DFT results

Q: What does GAM give for a Cu2GeTe3(010) slab [#44] (film thickness 6.3 Å)?
A: The work function φ is 4.59 eV.

Q: What does DFT (PBEsol) give for a Co2Cr(010) slab [#63] (film thickness 6.4 Å)?
A: The work function φ is 5.19 eV.

Task: estimate the DFT (PBEsol) result for a (10-10) film of Sc2InN (about 14 Å thick (on the ordered crystal's own axes), with Ga for the outermost In).
Answer: work function φ 3.24 eV

Task: estimate the DFT-LDA result for a Cl6LiTiTl2(10-10) slab [#148] (film thickness 8.0 Å).
Answer: work function φ 4.33 eV

Task: estimate the DFT (r2SCAN) result for the (10-10) surface of Ti3MoAl2 [P-3m1] (3.9 Å film).
Answer: work function φ 4.02 eV

Q: What does r²SCAN+rVV10 give for the (010) surface of FePdSb4 [P21/c] (12.7 Å film) (remark: doubtful: the cells may differ in a second way, such as a distortion that only some of them made, so their differences needn't come from the stated change)?
A: The work function φ is 4.38 eV.

Task: estimate the HSE12s result for the (110) surface of TaNbNi [Fmmm] (4.2 Å film).
Answer: work function φ 4.01 eV

Q: What does DFT-LDA give for an AgInTi(11-20) slab [#194] (film thickness 4.6 Å)?
A: The work function φ is 4.64 eV.

Q: What does hybrid DFT (HSE06) give for a thin film exposing the (11-20) face of AuCuPdSn2 (around 9 Å in thickness, indices relative to the ordered structure's axes)?
A: The work function φ is 4.54 eV.

Task: estimate the r²SCAN+SOC result for a Pd3Ta2(110) slab [#139] (film thickness 6.0 Å).
Answer: work function φ 4.43 eV

Q: What does hybrid DFT (HSE06) give for a Pd3Ta(10-11) slab [#194] (film thickness 13.2 Å)?
A: The work function φ is 4.16 eV.

Task: estimate the r²SCAN+D3(BJ) result for an Al5V(10-10) slab [#182] (film thickness 12.6 Å) (remark: doubtful).
Answer: work function φ 3.87 eV

Task: estimate the hybrid DFT (HSE06) result for an Al4Ni5Zr(110) slab [#123] (film thickness 4.1 Å).
Answer: work function φ 4.40 eV

Task: estimate the vdW-DF3-opt1 result for the (001) surface of Ba2Si [Pnma] (19.9 Å film).
Answer: work function φ 2.33 eV

Task: estimate the DFT-LDA result for the (0001) surface of Ni3Cu2Al [P-3m1] (12.3 Å film).
Answer: work function φ 5.06 eV

Task: estimate the HSEsol result for a NbSn2(100) slab [#139] (film thickness 7.3 Å).
Answer: work function φ 4.38 eV